Simulation summary

trigonal Fe-Co-Ni compound FeCoNi (P3m1), +2.4% shear strain between [0001] and [1-100] by PET-OMat-S (machine-learned potential) → elastic strain energy 0.693 meV per atom, shear stress 0.818 GPa
Co4Hf4Si7 (I4/mmm), +2% uniaxial strain along [001], other dimensions held by MACE-MPA-0 (machine-learned potential) → elastic strain energy 5.872 meV per atom, uniaxial stress σ (positive in tension) 6.668 GPa
cubic KTaO₃, +1.6% biaxial strain in the (001) plane by GGA-PBEsol → elastic strain energy 9.316 meV per atom, mean biaxial stress (tension positive) 7.381 GPa
Mg2CdHg3O6 (R3), +2% biaxial strain in the (0001) plane by r²SCAN+rVV10 → elastic strain energy 3.736 meV per atom, mean biaxial stress (tension positive) 1.950 GPa